First-principles data

Q: What does DFT-PBE give for the (11-20) face of PbSi2 (P3m1) (6.3-Å-thick slab)?
A: The surface energy is 0.54 J/m².

Task: estimate the SevenNet-0+D3(BJ) (machine-learned potential) result for the (11-20) surface of CdZnTe2 (P3m1) (8.8 Å film).
Answer: surface energy 0.32 J/m²

Task: estimate the vdW-DF-cx result for the (100) face of rutile chromium dioxide (P42/mnm) (4.4-Å-thick slab) (remark: doubtful: it includes the strain energy of another functional's geometry).
Answer: surface energy 1.39 J/m²

Q: What does DFT-PBE give for the (110) face of B2 IrAl (12.7-Å-thick slab) (remark: doubtful: it includes the strain energy of another functional's geometry)?
A: The surface energy is 1.72 J/m².

Task: estimate the PET-OMat-S (machine-learned potential) result for the (10-10) face of SrCu4As2 (R-3m) (3.6-Å-thick slab).
Answer: surface energy 0.96 J/m²

Q: What does PBE+D3(BJ) give for the (10-10) face of wurtzite cadmium sulfide (P63mc) (7.2-Å-thick slab)?
A: The surface energy is 0.52 J/m².

Task: estimate the PET-MAD-S 1.6 (machine-learned potential) result for the (100) face of InAl2P3 (Imm2) (7.9-Å-thick slab).
Answer: surface energy 0.88 J/m²

In experiments on Al2O3 (phase not stated), the mean surface energy is 0.905 J/m² (face).
Q: What does DFT (LDA) give for the (100) face of theta-alumina (5.8-Å-thick slab) (remark: doubtful: it includes the strain energy of another functional's geometry)?
A: The surface energy is 1.16 J/m².